First-principles data

Calculations on a neutral Co-on-Ru antisite defect (Co_Ru) (site 2 of 2) in Ru3Rh2CoAl6 (space group No. 71) (24 atoms per supercell) with BLYP yield an electronic density of states near the Fermi level (within about 0.4 eV) of 0.374 states/eV per atom.
Calculations on a neutral W-on-Mo antisite (site 2 of 2) in TaWMo2S8 (space group Pm) (24-atom cell) with GFN1-xTB (tight binding) yield an electronic density of states near the Fermi level (within about 0.4 eV) of 0.270 states/eV per atom.
With PBEsol, we obtain for double perovskite La2NiPtO6 a ΔEf of -2.14 eV/atom.
With optB86b-vdW, we obtain for Y2C electride an electronic density of states near the Fermi level (within about 0.2 eV) of 0.926 states/eV per atom and a Fermi velocity averaged over the Fermi surface of 2.127 10⁵ m/s.
Calculations on a neutral Al-on-Ni antisite defect (Al_Ni) (next to 3 Al and 9 Ni) in NiAl (space group No. 164) (54 atoms per supercell) with r2SCAN yield an electronic density of states near the Fermi level (within about 0.4 eV) of 0.745 states/eV per atom, a near-EF spin polarization of -37.81 % and a largest atomic spin magnetic moment of 0.838 Bohr magnetons.
With HSE06, we obtain for a neutral missing Al atom (v_Al) (site 3 of 3) in TiCo6Al5 (space group No. 65) (supercell size: 36 atoms, reference: pure elements) (remark: doubtful: it includes the strain energy of another functional's geometry) a formation enthalpy of 2.58 eV.
With PBEsol, we obtain for the (010) face of Au3In2Sn (space group No. 11) (7.7 Å thick film) a vacuum work function of 4.03 eV.
Calculations on Fe2Pt3Ni4 (space group No. 12) with EAM (force field) yield an elastic Debye temperature θD of 282.8 K.
Calculations on Sb at the Se position (Sb_Se) (site 2 of 4) in Mg3Cd3S2Se4 (space group No. 8) (on 1 of 12 sublattice sites) with HSE12 yield a calculated occupied-unoccupied gap of 1.106 eV, a net μ_spin per cell of 1 Bohr magnetons and a largest atomic spin magnetic moment of 0.422 Bohr magnetons.
Calculations on NiBi2 (space group Pa-3) with HSE06 (remark: doubtful: it includes the strain energy of another functional's geometry) yield a ΔEf of -0.01 eV/atom.
With LDA, we obtain for Ge at the Bi position (Ge_Bi) (site 3 of 4) in BiBr (space group No. 2) (on 1 of 16 sublattice sites) (remark: doubtful: it includes the strain energy of another functional's geometry) an energy of substitution of 1.23 eV.
Calculations on CdZn4S4Te (space group No. 5) with r2SCAN yield a calculated VBM–CBM gap of 0.94 eV.